Simulation summary

Compound  Space group  System  Method  Remark  Result
the reaction Cu(hfac)(vtms)(g) + 2 Al(CH3)3(g) + 2 H2(g) → CuAl(s) + Al(hfac)(CH3)2(g) + vtms(g) + 4 CH4(g)  -  hfac: hexafluoroacetylacetonate, vtms: vinyltrimethylsilane, SiC5H12  RPBE//rev-vdW-DF2  this method missed its lab check, putting depositions too far uphill  ΔEel for the reaction -5.03 eV; reaction free energy at 200 °C with each gas at 1 bar -4.98 eV; reaction free energy at 300 °C with each gas at 1 bar -5.04 eV; reaction free energy at 400 °C with each gas at 1 bar -5.09 eV
indium zinc oxide (amorphous, 2 In per 1 Zn)  -  O atom (bonded to 2 In and 1 Zn; 2.59 Å from the defect) at interstitial H (charge +1; as a hydroxyl; nearest metals Zn at 2.4 Å, In at 2.8 Å, In at 2.8 Å, In at 2.9 Å and In at 3.2 Å)  LAK on r2SCAN geometries  such values missed their lab check; a learned potential made the glass  ¹⁷O C_Q 2.55 MHz
aqueous [TiOCl3(H2O)2]⁻ + H⁺ + e⁻ → [TiCl3(OH)(H2O)2]⁻  -  -  r2SCAN-D4/SMD//B3LYP-D4 with 12 explicit outer waters  the method's mean absolute error on like measurements is 0.30 V  standard redox potential (vs. SHE) -0.32 V
ruthenium metal  P6_3/mmc  ordered alloy formed by replacing 1 out of every 16 Ru atoms with Sb, neutral Ru15Sb supercell, space group P-6m2, uniaxial tension along [0001], all other stress components relaxed  r2SCAN meta-GGA  run without spin, though a magnetic state lies lower at the highest stress  σ_true at 1% tensile strain 4.82 GPa; σ_true at 2.5% tensile strain 11.5 GPa; σ_true at 5% tensile strain 21.2 GPa; σ_true at 7.5% tensile strain 28.7 GPa; σ_true at 8.8% tensile strain 31.3 GPa; σ_true at 10% tensile strain 33.1 GPa